First-principles data

formula; symmetry; case; functional; remark; result
In-Ga-Zn oxide (amorphous, 2:1:3 metal atomic ratio); -; "metal with a share of the trapped electrons at interstitial H (charge -1; with two electrons trapped on metals)"; LAK ΔSCF on r2SCAN geometries; "not checked against measurements; a learned potential made the glass; without the cell's charged background, about 0.2 eV higher per unit of positive charge; most sites may ionize in a larger cell; some sites include a lasting rearrangement of the glass; most sites are probably less stable than at charge +1"; "ΔEB(Zn 2p) relative to the Zn average in the defect-free film (mean of 12 sites where the atom is Zn) -0.21 eV; Zn 2p CLS (min. of 12 Zn sites, site BE minus average Zn BE in the defect-free film) -0.47 eV; shift in Zn 2p core-electron binding energy (ΔCEBE) from the Zn average of the film without defects, maximum of 12 zinc sites 0.27 eV"
amorphous Ga-Zn oxide (Ga:Zn = 1:5); -; "Zn atom (neighbours O at 1.91, 1.98, 2.01 and 2.10 Å; nearest metal Zn at 2.71 Å; 2.88 Å from the defect) at interstitial H (charge +1; as a hydroxyl; nearest metals Zn at 2.4 Å, Zn at 2.5 Å, Zn at 2.5 Å, Zn at 2.6 Å and Zn at 2.8 Å)"; LAK ΔSCF on r2SCAN geometries; "not checked against measurements; a learned potential made the glass; includes a lasting rearrangement of the glass; without the cell's charged background, about 0.2 eV higher per unit of positive charge"; Zn 2p core-level shift (CLS) from the mean Zn binding energy in the pristine film 0.22 eV
In-Ga-Zn oxide (amorphous, 1:3:2 metal atomic ratio); -; nearest metal to an H on metal at an O vacancy holding two H (charge 0); LAK ΔSCF on r2SCAN geometries; "not checked against measurements; a learned potential made the glass"; "ΔEB(Zn 2p) relative to the Zn average in the defect-free film (mean of 4 sites where the atom is Zn) 0.23 eV; Zn 2p CLS (min. of 4 Zn sites, site BE minus average Zn BE in the defect-free film) -0.12 eV; shift in Zn 2p core-electron binding energy (ΔCEBE) from the Zn average of the film without defects, maximum of 4 zinc sites 0.68 eV; 1σ of the Zn 2p CLS (N = 4 sites with Zn as that atom) 0.33 eV"
amorphous In-Zn oxide (In:Zn = 1:3); -; "Zn atom (neighbours O at 1.94, 2.02 and 2.06 Å; H at 1.74 Å; nearest metal Zn at 2.75 Å; 1.74 Å from the defect) at an O vacancy holding one H (charge -1; as H on metal; the missing O was bonded to 1 In and 3 Zn; nearest metals Zn at 1.9 Å, Zn at 2.1 Å, Zn at 2.1 Å, In at 2.2 Å and Zn at 3.1 Å)"; r2SCAN ΔSCF; "not checked against measurements; a learned potential made the glass; it may ionize in a larger cell; metals trap two of the electrons, and in HSE06 such forms are almost never as stable as charge +1; without the cell's charged background, about 0.2 eV higher per unit of positive charge"; Zn 2p core-level shift (CLS) from the mean Zn binding energy in the pristine film 0.10 eV
In-Ga-Zn oxide (amorphous, 1:3:6 metal atomic ratio); -; "Zn atom (neighbours O at 1.98, 2.02 and 2.03 Å; H at 1.69 Å; nearest metal Zn at 2.86 Å; 1.69 Å from the defect) at an O vacancy holding one H (charge -1; as H on metal; the missing O was bonded to 1 Ga and 3 Zn; nearest metals Zn at 1.5 Å, Ga at 1.7 Å, Zn at 2.0 Å, Zn at 2.3 Å and Ga at 3.5 Å)"; r2SCAN ΔSCF; "not checked against measurements; a learned potential made the glass; metals trap two of the electrons, and in HSE06 such forms are almost never as stable as charge +1; without the cell's charged background, about 0.2 eV higher per unit of positive charge"; Zn 2p core-level shift (CLS) from the mean Zn binding energy in the pristine film 0.42 eV
In-Ga-Zn oxide (amorphous, 1:1:4 metal atomic ratio); -; nearest metal to an H on metal at interstitial H (charge -1); HSE06 ΔSCF on r2SCAN geometries; "not checked against measurements; a learned potential made the glass; without the cell's charged background, about 0.2 eV higher per unit of positive charge; some sites include a lasting rearrangement of the glass; most sites probably have a lower form"; "Zn 2p core-level binding energy shift relative to the Zn average in the defect-free film, averaged over the 14 sites bonded to 3 O and 1 H 0.13 eV; Zn 2p core-level binding energy shift relative to the Zn average in the defect-free film, averaged over the 3 sites bonded to 4 O and 1 H 0.00 eV"
alpha-Al2O3; -; lanthanum atom occupying an aluminum lattice site adjacent to a zinc atom occupying an aluminum lattice site, charge -1, atom: Zn with 6 O at 1.91 to 2.27 Å, part of the defect; HSE06 ΔSCF on r2SCAN geometries; such values missed their lab check, which had only other elements; Zn 2p BE shift referenced to the zinc-on-aluminum defect with charge -1 0.13 eV
amorphous Al2O3 film on amorphous InGaZnO4; -; "Zn atom (bonded to 4 O at 1.97 to 2.03 Å; 1.9 Å from the defect's centre; 4.1 Å into the amorphous InGaZnO4 from the interface) at an O vacancy (charge +2; 3.9 Å into the amorphous InGaZnO4 from the interface) in a stack"; r2SCAN ΔSCF on HSE06 geometries; "atoms' shifts narrowly missed their lab check; one small model of the interface; includes a wider rearrangement of the stack; an unsure alignment"; ΔEB(Zn 2p) referenced to the average line position inside the a-InGaZnO4 layer without the defect 0.58 eV
In-Ga-Zn oxide (amorphous, 1:1:2 metal atomic ratio); -; "metal with a share of the trapped electrons at interstitial H (charge -1; with two electrons trapped on metals)"; HSE06 ΔSCF on r2SCAN geometries; "not checked against measurements; a learned potential made the glass; without the cell's charged background, about 0.2 eV higher per unit of positive charge; some sites may ionize in a larger cell; most sites include a lasting rearrangement of the glass; most sites are probably less stable than at charge +1"; "ΔEB(Zn 2p) relative to the Zn average in the defect-free film (mean of 11 sites where the atom is Zn) -0.05 eV; Zn 2p CLS (min. of 11 Zn sites, site BE minus average Zn BE in the defect-free film) -0.61 eV; shift in Zn 2p core-electron binding energy (ΔCEBE) from the Zn average of the film without defects, maximum of 11 zinc sites 0.35 eV"
amorphous oxide of In and Zn in the atomic ratio 5:1; -; "Zn atom (neighbours O at 1.93, 2.02 and 2.08 Å; H at 1.73 Å; nearest metal In at 3.09 Å; 1.73 Å from the defect) at an O vacancy holding one H (charge +1; as H on metal; the missing O was bonded to 2 In and 2 Zn; nearest metals Zn at 1.9 Å, In at 2.2 Å, In at 2.3 Å, Zn at 2.7 Å and In at 3.8 Å)"; LAK ΔSCF on r2SCAN geometries; "not checked against measurements; a learned potential made the glass; without the cell's charged background, about 0.2 eV higher per unit of positive charge"; Zn 2p core-level shift (CLS) from the mean Zn binding energy in the pristine film 0.31 eV
amorphous Al2O3 film on amorphous In3GaZn2O8; -; "Zn atom (bonded to 4 O at 1.92 to 2.26 Å; 2.6 Å from the defect's centre; 0.9 Å into the amorphous In3GaZn2O8 from the interface) at an O vacancy (charge +2; 0.4 Å into the amorphous Al2O3 from the interface) in a stack"; r2SCAN ΔSCF on HSE06 geometries; "atoms' shifts narrowly missed their lab check; one small model of the interface; includes a wider rearrangement of the stack"; ΔBE (Zn 2p, same atom, with defect minus without) 0.23 eV
amorphous oxide of Ga and Zn in the atomic ratio 1:1; -; "Zn atom (neighbours O at 1.88, 1.94, 2.03 and 2.12 Å; nearest metal Ga at 2.81 Å; 2.55 Å from the defect) at an O vacancy (charge +2; the missing O was bonded to 1 Ga and 2 Zn; nearest metals Zn at 2.5 Å, Zn at 2.5 Å, Ga at 2.8 Å, Ga at 3.1 Å and Ga at 3.4 Å)"; HSE06 ΔSCF on r2SCAN geometries; "not checked against measurements; a learned potential made the glass; includes a lasting rearrangement of the glass; without the cell's charged background, about 0.2 eV higher per unit of positive charge"; Zn 2p core-level shift (CLS) from the mean Zn binding energy in the pristine film 0.44 eV
amorphous oxide of Ga and Zn in the atomic ratio 2:1; -; "Zn atom (with a share of the trapped electrons; neighbours O at 1.98, 1.99 and 2.14 Å; nearest metal Ga at 2.44 Å; 3.31 Å from the defect) at interstitial H (charge -1; as a hydroxyl; nearest metals Ga at 2.4 Å, Zn at 2.7 Å, Ga at 2.7 Å, Ga at 3.0 Å and Zn at 3.1 Å)"; r2SCAN ΔSCF; "not checked against measurements; a learned potential made the glass; metals trap two of the electrons; without the cell's charged background, about 0.2 eV higher per unit of positive charge"; Zn 2p core-level shift (CLS) from the mean Zn binding energy in the pristine film -0.13 eV
amorphous oxide of Ga and Zn in the atomic ratio 1:2; -; "Zn atom (neighbours O at 1.90, 1.96 and 2.00 Å; H at 1.67 Å; nearest metal Zn at 3.01 Å; 1.67 Å from the defect) at interstitial H (charge -1; as H on metal; nearest metals Zn at 1.7 Å, Zn at 1.8 Å, Zn at 2.7 Å, Zn at 3.0 Å and Zn at 3.3 Å)"; HSE06 ΔSCF on r2SCAN geometries; "not checked against measurements; a learned potential made the glass; usually not the lowest form at this charge; includes a lasting rearrangement of the glass; without the cell's charged background, about 0.2 eV higher per unit of positive charge"; Zn 2p core-level shift (CLS) from the mean Zn binding energy in the pristine film -0.44 eV
In-Ga-Zn oxide (amorphous, 2:1:2 metal atomic ratio); -; "Zn atom (neighbours O at 1.90, 1.95, 2.04 and 2.10 Å; nearest metal Zn at 3.03 Å), defect-free, quenched sample 5"; r2SCAN ΔSCF; "not checked against measurements; a learned potential made the glass"; Zn 2p core-level shift (CLS) from the mean Zn binding energy in the pristine film 0.23 eV
amorphous SiO2 film on amorphous InGaZnO4; -; "Zn atom (bonded to 4 O at 1.88 to 2.05 Å; 2.5 Å from the defect's centre; 0.6 Å into the amorphous InGaZnO4 from the interface) at interstitial H (charge +1; 0.6 Å into the amorphous SiO2 from the interface) in a stack"; r2SCAN ΔSCF on HSE06 geometries; "atoms' shifts narrowly missed their lab check; one small model of the interface"; ΔEB(Zn 2p) referenced to the average line position inside the a-InGaZnO4 layer without the defect 0.96 eV
In-Ga-Zn oxide (amorphous, 3:1:2 metal atomic ratio); -; "Zn atom (neighbours O at 1.91, 1.91, 2.09 and 2.21 Å; nearest metal Ga at 3.12 Å; 2.15 Å from the defect) at an O vacancy (charge +2; the missing O was bonded to 2 In and 1 Zn; nearest metals Zn at 2.2 Å, In at 2.3 Å, In at 2.4 Å, Zn at 2.7 Å and In at 3.0 Å)"; LAK ΔSCF on r2SCAN geometries; "not checked against measurements; a learned potential made the glass; includes a lasting rearrangement of the glass; without the cell's charged background, about 0.2 eV higher per unit of positive charge"; Zn 2p core-level shift (CLS) from the mean Zn binding energy in the pristine film 0.15 eV
In-Ga-Zn oxide (amorphous, 4:1:1 metal atomic ratio); -; "Zn atom (neighbours O at 1.87, 2.00, 2.04 and 2.15 Å; nearest metal In at 3.11 Å; 2.43 Å from the defect) at interstitial H (charge +1; as a hydroxyl; nearest metals Zn at 2.4 Å, Zn at 2.5 Å, In at 2.6 Å, Ga at 2.6 Å and Ga at 2.8 Å)"; LAK ΔSCF on r2SCAN geometries; "not checked against measurements; a learned potential made the glass; without the cell's charged background, about 0.2 eV higher per unit of positive charge"; Zn 2p core-level shift (CLS) from the mean Zn binding energy in the pristine film 0.27 eV
amorphous oxide of In and Zn in the atomic ratio 1:2; -; "Zn atom (neighbours O at 1.95, 1.99 and 2.07 Å; H at 1.62 Å; nearest metal Zn at 2.95 Å; 1.62 Å from the defect) at an O vacancy holding two H (charge 0; as two H on metals; the missing O was bonded to 2 In and 2 Zn; nearest metals Zn at 1.9 Å, In at 2.4 Å, Zn at 2.6 Å, In at 2.8 Å and Zn at 3.0 Å)"; LAK ΔSCF on r2SCAN geometries; "not checked against measurements; a learned potential made the glass"; Zn 2p core-level shift (CLS) from the mean Zn binding energy in the pristine film 0.15 eV
In-Ga-Zn oxide (amorphous, 1:4:1 metal atomic ratio); -; "Zn atom (neighbours O at 1.96, 2.04, 2.04, 2.07 and 2.25 Å; nearest metal Ga at 3.03 Å; 3.2 Å from the defect) at an O vacancy (charge +2; the missing O was bonded to 1 In, 2 Ga and 1 Zn; nearest metals In at 2.4 Å, Ga at 2.5 Å, Zn at 2.7 Å, Ga at 2.8 Å and Zn at 3.2 Å)"; LAK ΔSCF on r2SCAN geometries; "not checked against measurements; a learned potential made the glass; includes a lasting rearrangement of the glass; without the cell's charged background, about 0.2 eV higher per unit of positive charge"; Zn 2p core-level shift (CLS) from the mean Zn binding energy in the pristine film -0.18 eV
bixbyite In2O3; Ia-3, No. 206; hafnium atom occupying an indium lattice site adjacent to a zinc atom occupying an indium lattice site, charge 0, on the In site with 6 O at 2.13 to 2.23 Å and the In site with 6 O at 2.18 Å, atom: Zn with 6 O at 2.11 to 2.34 Å, part of the defect; PBEsol ΔSCF on r2SCAN geometries; such values missed their lab check, which had only other elements; Zn 2p BE shift referenced to the zinc-on-indium defect with charge -1 0.49 eV
In-Ga-Zn oxide (amorphous, 1:2:1 metal atomic ratio); -; "Zn atom (neighbours O at 1.83, 1.86 and 1.90 Å; nearest metal Ga at 3.10 Å; 2.39 Å from the defect) at an O vacancy (charge +2; the missing O was bonded to 1 In, 1 Ga and 1 Zn; nearest metals Zn at 2.4 Å, Ga at 2.8 Å, In at 2.9 Å, Ga at 3.1 Å and Ga at 3.2 Å)"; LAK ΔSCF on r2SCAN geometries; "not checked against measurements; a learned potential made the glass; without the cell's charged background, about 0.2 eV higher per unit of positive charge"; Zn 2p core-level shift (CLS) from the mean Zn binding energy in the pristine film 0.83 eV
amorphous In-Ga-Zn oxide (In:Ga:Zn = 2:1:1); -; nearest metal to an H on metal at an O vacancy holding one H (charge +1); LAK ΔSCF on r2SCAN geometries; "not checked against measurements; a learned potential made the glass; without the cell's charged background, about 0.2 eV higher per unit of positive charge; some sites include a lasting rearrangement of the glass"; "Zn 2p CLS (min. of 7 Zn sites, site BE minus average Zn BE in the defect-free film) 0.20 eV; shift in Zn 2p core-electron binding energy (ΔCEBE) from the Zn average of the film without defects, maximum of 7 zinc sites 0.89 eV; Zn 2p core-level binding energy shift relative to the Zn average in the defect-free film, averaged over the 4 sites bonded to 3 O and 1 H 0.46 eV; Zn 2p core-level binding energy shift relative to the Zn average in the defect-free film, averaged over the 3 sites bonded to 4 O and 1 H 0.41 eV"
zinc-blende ZnS; F-43m; vacancy of S next to interstitial H, charge +1, atom: Zn with 3 S at 2.25 Å, 2.9 Å from the defect; HSE06 ΔSCF on r2SCAN geometries; such values missed their lab check, which had only other elements; Zn 2p core-level shift (CLS) referenced to the ideal bulk crystal 1.08 eV
amorphous In-Zn oxide (In:Zn = 1:1); -; "Zn atom (neighbours O at 1.85 and 1.94 Å; H at 1.58 Å; nearest metal Zn at 2.88 Å; 1.58 Å from the defect) at an O vacancy with one H 2.0 Å away (charge -1; as H on metal; the missing O was bonded to 1 In and 3 Zn; the metals nearest to the vacant site are In at 1.6 Å, Zn at 1.9 Å, Zn at 2.1 Å, Zn at 2.6 Å and Zn at 3.3 Å)"; r2SCAN ΔSCF; "not checked against measurements; a learned potential made the glass; it may ionize in a larger cell; metals trap two of the electrons, and in HSE06 such forms are almost never as stable as charge +1; without the cell's charged background, about 0.2 eV higher per unit of positive charge"; Zn 2p core-level shift (CLS) from the mean Zn binding energy in the pristine film 0.62 eV
In-Ga-Zn oxide (amorphous, 3:2:1 metal atomic ratio); -; "Zn atom (neighbours O at 1.88, 1.92, 2.12 and 2.16 Å; nearest metal Ga at 3.04 Å; 2.79 Å from the defect) at interstitial H (charge +1; as a hydroxyl; nearest metals In at 2.5 Å, Zn at 2.5 Å, Zn at 2.8 Å, In at 2.9 Å and In at 3.0 Å)"; LAK ΔSCF on r2SCAN geometries; "not checked against measurements; a learned potential made the glass; without the cell's charged background, about 0.2 eV higher per unit of positive charge"; Zn 2p core-level shift (CLS) from the mean Zn binding energy in the pristine film 0.39 eV
wurtzite AlN; P63mc; Si on Al's site next to Zn on Al's site, charge 0, atom: Zn with 4 N at 2.00 to 2.08 Å, part of the defect; HSE06 ΔSCF on r2SCAN geometries; such values missed their lab check, which had only other elements; Zn 2p BE shift referenced to the zinc-on-aluminum defect with charge -1 0.62 eV
amorphous Al2O3 film on amorphous InGaZn4O7; -; "Zn atom (bonded to 3 O at 1.94 to 2.05 Å and 1 N at 2.21 Å; bonded to the added N; 0.3 Å into the amorphous InGaZn4O7 from the interface) at an O vacancy with 2 N in place of 2 O beside it (charge +5; spin moment 1 μB; 0.9 Å into the amorphous Al2O3 from the interface) in a stack"; r2SCAN ΔSCF on HSE06 geometries; "atoms' shifts narrowly missed their lab check; one small model of the interface; the mean of any spin-split line; includes a wider rearrangement of the stack; atoms move off their sites"; ΔEB(Zn 2p) referenced to the average line position inside the a-InGaZn4O7 layer without the defect 1.64 eV
amorphous HfO2 film on amorphous In3GaZn2O8; -; "Zn atom (bonded to 4 O at 1.90 to 2.12 Å; 4.0 Å from the defect's centre; 2.1 Å into the amorphous In3GaZn2O8 from the interface) at an O vacancy with added 2 H (charge +4; 0.7 Å into the amorphous HfO2 from the interface) in a stack"; HSE06 ΔSCF; "atoms' shifts narrowly missed their lab check; one small model of the interface; includes a wider rearrangement of the stack; the passivant doesn't stay bonded at the defect"; ΔEB(Zn 2p) referenced to the average line position inside the a-In3GaZn2O8 layer without the defect 0.62 eV
a-InGaZnO4 (low density, 5.53 g/cc); -; "Zn atom (neighbours O at 1.90 and 1.96 Å; H at 1.55 Å; nearest metal Zn at 2.98 Å; 1.55 Å from the defect) at an O vacancy holding two H (charge 0; as two H on metals; the missing O was bonded to 3 In and 1 Ga; nearest metals Ga at 1.9 Å, In at 2.3 Å, In at 2.4 Å, In at 2.8 Å and Zn at 3.3 Å)"; r2SCAN ΔSCF; "not checked against measurements; a learned potential made the glass; includes a lasting rearrangement of the glass"; Zn 2p core-level shift (CLS) from the mean Zn binding energy in the pristine film 0.49 eV
amorphous In-Ga-Zn oxide (In:Ga:Zn = 4:2:3); -; "metal with a share of the trapped electrons at an O vacancy holding one H (charge -1; with two electrons trapped on metals)"; LAK ΔSCF on r2SCAN geometries; "not checked against measurements; a learned potential made the glass; without the cell's charged background, about 0.2 eV higher per unit of positive charge; most sites may ionize in a larger cell; most sites are probably less stable than at charge +1"; "ΔEB(Zn 2p) relative to the Zn average in the defect-free film (mean of 5 sites where the atom is Zn) -0.13 eV; Zn 2p CLS (min. of 5 Zn sites, site BE minus average Zn BE in the defect-free film) -0.39 eV; shift in Zn 2p core-electron binding energy (ΔCEBE) from the Zn average of the film without defects, maximum of 5 zinc sites 0.12 eV"
amorphous In-Ga-Zn oxide (In:Ga:Zn = 5:1:3); -; "Zn atom (neighbours O at 1.98, 2.00, 2.06 and 2.35 Å; H at 1.68 Å; nearest metal Zn at 2.65 Å; 1.68 Å from the defect) at interstitial H (charge -1; as H on metal; nearest metals Zn at 1.7 Å, In at 1.9 Å, Zn at 2.6 Å, In at 3.2 Å and In at 3.3 Å)"; HSE06 ΔSCF on r2SCAN geometries; "not checked against measurements; a learned potential made the glass; usually not the lowest form at this charge; includes a lasting rearrangement of the glass; without the cell's charged background, about 0.2 eV higher per unit of positive charge"; Zn 2p core-level shift (CLS) from the mean Zn binding energy in the pristine film 0.17 eV